Computed values

Compound	Symmetry	Case	Theory	Remark	⁹¹Zr anisotropic hyperfine coupling constant b (A∥ = a + 2b) [MHz]
monoclinic zirconia	P2_1/c	complex formed by fluorine on the oxygen site and gallium on the zirconium site, charge +1, spin 1/2, on the O site with 3 Zr at a mean 2.09 Å, about C1 symmetry, nucleus: Zr with 7 O at 2.03 to 2.30 Å, 2.3 Å from the atom with the most spin	DD-PBE0 on HSE06 geometries	a lower, rearranged state exists; the isotropic part lacks core polarization	0.48